DFT (LDA) gives In2PSb (space group P-4m2) (remark: doubtful) a shear modulus (Hill average) of 25.35 GPa, a Young's modulus (Hill average) of 66.15 GPa, an elastic constant C11 of 93.86 GPa, an elastic constant C12 of 31.29 GPa, an elastic constant C13 of 44.05 GPa and an elastic constant C33 of 81.21 GPa. DFT-PBE predicts that monoclinic AgLaSTe (space group P21/c) (-1.6% biaxial strain parallel to (010)) has a lattice constant a of 6.608 Å, a lattice constant b of 7.989 Å, a lattice constant c of 7.666 Å, a density of 6.697 g/cm³, a mean distance to the nearest neighbour of 2.675 Å and a shortest distance from La to its first shell of neighbours of 2.937 Å.